Simulation summary

vdW-DF2 predicts that benzene adsorbed on Ir(111), with a quarter layer of O in fcc hollows (2×2) (undissociated, 0.98 molecules/nm²) (remark: a bond of the surface opens) has a shortest interfacial C-O bond, adsorbate C to substrate O of 1.43 Å.